With Meep, on r2SCAN+rVV10, we obtain for monoclinic Pd3AgBi in P21/m (gap: HSE06, wavelength: 193, period: 100, width: 30, height: 150) an extinction ratio of the wire grid at 193 nm of 16.6 dB and a transmission of the wire grid at 193 nm of 26 %.

With Meep, on r2SCAN+U with the gap of HSE06, we obtain for monoclinic BaV4O9 in P2/c an extinction ratio of the wire grid at 193 nm of 31.6 dB and a transmission of the wire grid at 193 nm of 24 %.

With Meep, on r2SCAN, we obtain for GdAg2In in Fm-3m an extinction ratio of the wire grid at 193 nm of 11.2 dB and a transmission of the wire grid at 193 nm of 25 %.

Calculations on trigonal ordered Al2CSe0.5S0.5 in P3m1 with Meep, on r2SCAN with the gap of HSE06 yield an extinction ratio of the wire grid at 193 nm of 31.3 dB and a transmission of the wire grid at 193 nm of 24 %.

Calculations on orthorhombic Pr3BiTe2 in Cmmm with Meep, on r2SCAN+rVV10 yield an extinction ratio of the wire grid at 193 nm of 20.4 dB and a transmission of the wire grid at 193 nm of 30 %.

With Meep, on r2SCAN+rVV10 with the gap of HSE06, we obtain for ullmannite-type BiIrSe an extinction ratio of the wire grid at 193 nm of 21.9 dB and a transmission of the wire grid at 193 nm of 32 %.

Calculations on pilsenite (Bi4Te3) with Meep, on r2SCAN+D4 yield an extinction ratio of the wire grid at 193 nm of 8.3 dB and a transmission of the wire grid at 193 nm of 22 %.

Calculations on tetragonal MgGaAlS4 in I-4 (gap: HSE06, wavelength: 193, period: 100, width: 30, height: 200) with Meep, on r2SCAN with the gap of HSE06 yield an extinction ratio of the wire grid at 193 nm of 45.5 dB and a transmission of the wire grid at 193 nm of 9 %.

With Meep, on r2SCAN+rVV10, we obtain for Sb5S8 in F-43m an extinction ratio of the wire grid at 193 nm of 14.1 dB and a transmission of the wire grid at 193 nm of 27 %.

With Meep, on r2SCAN, we obtain for hexagonal Mg14AlBi in P-6m2 an extinction ratio of the wire grid at 193 nm of -2.1 dB and a transmission of the wire grid at 193 nm of 30 %.

Calculations on triclinic USe2Br2 in P-1 (gap: own, wavelength: 193, period: 100, width: 30, height: 150) with Meep, on r2SCAN+rVV10 yield an extinction ratio of the wire grid at 193 nm of 30.5 dB and a transmission of the wire grid at 193 nm of 28 %.

With Meep, on r2SCAN, we obtain for tetragonal MgIrIn5 in P4/mmm an extinction ratio of the wire grid at 193 nm of 6.1 dB and a transmission of the wire grid at 193 nm of 25 %.

With Meep, on r2SCAN+U with the gap of HSE06, we obtain for wolframite NiWO4 an extinction ratio of the wire grid at 193 nm of 33.1 dB and a transmission of the wire grid at 193 nm of 27 %.

Calculations on tetragonal DyHg6 in P4/mmm with Meep, on r2SCAN yield an extinction ratio of the wire grid at 193 nm of 3.0 dB and a transmission of the wire grid at 193 nm of 17 %.

Calculations on A-site-ordered perovskite DyCu3Mn4O12 with Meep, on r2SCAN yield an extinction ratio of the wire grid at 193 nm of 16.5 dB and a transmission of the wire grid at 193 nm of 31 %.

With Meep, on r2SCAN, we obtain for CuCr2Se4 in Fd-3m an extinction ratio of the wire grid at 193 nm of 22.4 dB and a transmission of the wire grid at 193 nm of 28 %.

Calculations on In3AlAs4 in P-43m (gap: HSE06, wavelength: 193, period: 100, width: 30, height: 300) with Meep, on r2SCAN+rVV10 with the gap of HSE06 yield an extinction ratio of the wire grid at 193 nm of 39.8 dB and a transmission of the wire grid at 193 nm of 17 %.

Calculations on monoclinic Zr2NiAs in P21/m with Meep, on r2SCAN+rVV10 yield an extinction ratio of the wire grid at 193 nm of 22.0 dB and a transmission of the wire grid at 193 nm of 30 %.

Calculations on triclinic SbTe2Se6 in P-1 with Meep, on r2SCAN+rVV10 with the gap of HSE06 yield an extinction ratio of the wire grid at 193 nm of 18.0 dB and a transmission of the wire grid at 193 nm of 26 %.

With Meep, on r2SCAN, we obtain for Ni3Se8 in R-3 an extinction ratio of the wire grid at 193 nm of 27.8 dB and a transmission of the wire grid at 193 nm of 28 %.

Calculations on cubic Ni3Sn in Fm-3m with Meep, on r2SCAN yield an extinction ratio of the wire grid at 193 nm of 24.9 dB and a transmission of the wire grid at 193 nm of 29 %.

With Meep, on r2SCAN with the gap of HSE06, we obtain for triclinic V2Si2O7 in P-1 an extinction ratio of the wire grid at 193 nm of 5.7 dB and a transmission of the wire grid at 193 nm of 69 %.

With Meep, on r2SCAN, we obtain for cubic Ba3InO in Pm-3m an extinction ratio of the wire grid at 193 nm of 2.7 dB and a transmission of the wire grid at 193 nm of 20 %.

Calculations on orthorhombic Mg3V2O8 in Cmce with Meep, on r2SCAN with the gap of HSE06 yield an extinction ratio of the wire grid at 193 nm of 26.3 dB and a transmission of the wire grid at 193 nm of 33 %.